Simulation summary

Compound  Space group  Case  Method  Remark  Result
AgVO3  P1  Au substituting for Ag (site 2 of 4), 1 in 8  r2SCAN+D3(BJ)-ATM  doubtful: it includes the strain energy of another functional's geometry  substitution energy E_sub 1.18 eV
RbAgF2  R-3m  (10-10) surface, 4.7 Å film  DFT-PBEsol  -  average nearest-neighbor distance ⟨dNN⟩ 2.160 Å; film thickness (nucleus to nucleus) 4.118 Å; minimum interatomic distance 2.022 Å